Relaxed structures from a DFT study of Pt on Si's site next to Sb on Si's site in Si (Fd-3m)

They can include metastable forms and reference structures, such as a clean host or a free molecule. Learned potentials proposed many of the starting structures, and made any amorphous part.

A periodic cell (PtSbSi214, charge -1), relaxed in HSE06:
216
Lattice="16.3327 0 0 0 0 16.3327 0 -16.3327 0" pbc="T T T"
Si 0.674 -15.654 0.662
Si 6.116 -15.653 0.681
Si 11.58 -15.651 0.671
Si 3.399 -12.936 0.674
Si 8.854 -12.933 0.688
Si 14.291 -12.941 0.671
Si 0.68 -10.205 0.689
Si 6.126 -10.209 0.678
Si 11.573 -10.214 0.688
Si 3.403 -7.481 0.677
Si 8.848 -7.487 0.678
Si 14.293 -7.476 0.681
Si 6.121 -4.764 0.677
Si 11.576 -4.759 0.674
Si 0.676 -4.747 0.657
Si 3.386 -2.037 0.657
Si 8.844 -2.041 0.689
Si 14.294 -2.034 0.662
Si 4.757 -14.292 2.043
Si 10.224 -14.295 2.043
Si 15.652 -14.298 2.038
Si 2.04 -11.575 2.039
Si 7.488 -11.57 2.041
Si 12.934 -11.584 2.043
Si 15.649 -8.853 2.038
Si 4.765 -8.846 2.037
Si 10.209 -8.849 2.041
Si 2.036 -6.114 2.022
Si 7.486 -6.125 2.037
Si 12.931 -6.117 2.043
Si 4.753 -3.397 2.022
Si 10.214 -3.401 2.039
Si 15.65 -3.395 2.031
Si 2.034 -0.677 2.031
Si 7.493 -0.677 2.038
Si 12.938 -0.68 2.038
Si 3.394 -15.654 3.403
Si 8.865 -15.657 3.405
Si 14.296 -15.657 3.412
Si 0.679 -12.934 3.401
Si 6.128 -12.935 3.399
Si 11.583 -12.943 3.416
Si 3.407 -10.214 3.395
Si 8.852 -10.212 3.403
Si 14.296 -10.225 3.405
Si 0.684 -7.495 3.375
Si 6.128 -7.488 3.398
Si 11.574 -7.488 3.399
Si 3.401 -4.761 3.389
Si 8.854 -4.767 3.394
Si 14.294 -4.754 3.403
Si 0.677 -2.037 3.4
Si 6.135 -2.045 3.375
Si 11.574 -2.039 3.401
Si 2.043 -8.85 4.746
Si 15.653 -6.153 4.731
Si 7.489 -3.404 4.746
Si 4.792 -0.681 4.731
Si 2.031 -14.291 4.772
Si 7.498 -14.292 4.755
Si 12.943 -14.303 4.791
Si 4.767 -11.573 4.759
Si 10.215 -11.576 4.762
Si 15.65 -11.591 4.78
Si 12.932 -8.858 4.755
Si 7.489 -8.85 4.761
Si 4.763 -6.124 4.752
Si 10.213 -6.128 4.759
Si 2.042 -3.402 4.753
Si 12.931 -3.391 4.772
Si 10.23 -0.678 4.78
Si 15.656 -0.684 4.781
Si 6.135 -15.651 6.112
Si 3.404 -12.928 6.124
Si 8.858 -12.939 6.122
Si 0.684 -10.206 6.112
Si 6.131 -10.216 6.12
Si 11.578 -10.219 6.122
Si 3.409 -7.497 6.11
Si 8.855 -7.492 6.12
Si 14.291 -7.495 6.112
Si 0.691 -4.812 6.081
Si 6.136 -4.77 6.109
Si 11.568 -4.764 6.123
Si 3.452 -2.052 6.081
Si 8.846 -2.044 6.112
Si 11.605 -15.672 6.169
Si 0.664 -15.637 6.151
Si 14.312 -12.966 6.17
Si 14.277 -2.025 6.151
Si 15.594 -3.52 7.396
Si 2.16 -0.622 7.396
Si 4.787 -14.279 7.476
Si 10.217 -14.294 7.491
Si 2.043 -11.559 7.478
Si 7.5 -11.572 7.48
Si 12.934 -11.578 7.491
Si 4.771 -8.852 7.478
Si 10.212 -8.86 7.48
Si 15.652 -8.852 7.477
Si 2.049 -6.146 7.476
Si 7.492 -6.131 7.478
Si 12.918 -6.147 7.476
Si 4.786 -3.409 7.476
Si 10.198 -3.403 7.478
Si 7.492 -0.679 7.477
Si 15.635 -14.341 7.595
Si 12.979 -0.663 7.594
Si 8.849 -15.654 8.846
Si 6.139 -12.92 8.845
Si 3.409 -10.204 8.842
Si 8.851 -10.211 8.846
Si 14.294 -10.21 8.846
Si 0.682 -7.496 8.841
Si 6.156 -7.516 8.839
Si 11.56 -7.5 8.845
Si 3.485 -4.845 8.821
Si 8.844 -4.77 8.842
Si 11.553 -2.059 8.85
Si 6.136 -2.042 8.841
Si 3.434 -15.618 8.853
Si 0.698 -12.914 8.85
Si 11.546 -12.907 8.855
Si 14.258 -4.794 8.853
Sb 0.728 -2.088 8.899
Si 14.299 -15.661 9.079
Si 7.489 -14.291 10.207
Si 2.124 -14.197 10.211
Si 12.883 -14.243 10.236
Si 10.197 -11.557 10.215
Si 15.653 -11.566 10.212
Si 4.799 -11.535 10.204
Si 7.5 -8.861 10.207
Si 2.044 -8.85 10.207
Si 12.93 -8.849 10.207
Si 4.814 -6.174 10.207
Si 10.174 -6.16 10.204
Si 15.654 -6.135 10.2
Si 12.837 -3.484 10.211
Si 7.489 -3.405 10.207
Si 4.774 -0.682 10.2
Si 10.205 -0.68 10.212
Si 2.213 -3.573 10.283
Pt 15.613 -0.64 10.414
Si 0.686 -15.488 11.459
Si 14.127 -2.046 11.459
Si 6.126 -15.65 11.57
Si 11.548 -15.642 11.583
Si 3.461 -12.87 11.575
Si 8.841 -12.926 11.574
Si 14.281 -12.909 11.583
Si 0.681 -10.205 11.572
Si 6.139 -10.191 11.572
Si 11.565 -10.201 11.574
Si 3.402 -7.486 11.567
Si 8.83 -7.5 11.572
Si 14.289 -7.487 11.57
Si 0.667 -4.777 11.581
Si 6.126 -4.762 11.567
Si 11.51 -4.821 11.575
Si 3.417 -2.028 11.581
Si 8.845 -2.042 11.572
Si 15.597 -3.344 12.839
Si 1.984 -0.625 12.839
Si 4.767 -14.284 12.931
Si 10.193 -14.287 12.939
Si 15.68 -14.25 12.916
Si 2.046 -11.561 12.935
Si 7.483 -11.566 12.934
Si 12.927 -11.553 12.939
Si 4.762 -8.843 12.932
Si 10.206 -8.843 12.934
Si 15.651 -8.846 12.934
Si 2.034 -6.133 12.938
Si 7.483 -6.123 12.932
Si 12.924 -6.127 12.93
Si 4.772 -3.394 12.938
Si 10.2 -3.406 12.935
Si 7.485 -0.679 12.934
Si 12.89 -0.708 12.916
Si 14.298 -15.659 14.228
Si 0.656 -2.016 14.216
Si 3.377 -15.656 14.256
Si 8.839 -15.649 14.303
Si 0.671 -12.903 14.306
Si 6.126 -12.931 14.298
Si 11.57 -12.931 14.291
Si 3.402 -10.202 14.295
Si 8.85 -10.21 14.294
Si 14.289 -10.199 14.303
Si 0.677 -7.489 14.301
Si 6.122 -7.482 14.29
Si 11.57 -7.487 14.298
Si 3.396 -4.756 14.285
Si 8.841 -4.762 14.295
Si 14.295 -4.737 14.256
Si 6.129 -2.037 14.301
Si 11.543 -2.032 14.306
Si 2.036 -14.288 15.637
Si 12.947 -14.307 15.622
Si 7.486 -8.846 15.649
Si 4.759 -6.119 15.646
Si 15.641 -6.109 15.636
Si 2.015 -3.376 15.606
Si 12.928 -3.396 15.637
Si 4.749 -0.669 15.637
Si 15.646 -0.674 15.617
Si 7.483 -14.289 15.663
Si 4.761 -11.569 15.653
Si 10.212 -11.572 15.656
Si 15.653 -11.554 15.667
Si 2.04 -8.847 15.659
Si 12.928 -8.843 15.663
Si 10.208 -6.121 15.653
Si 7.486 -3.4 15.659
Si 10.194 -0.681 15.667
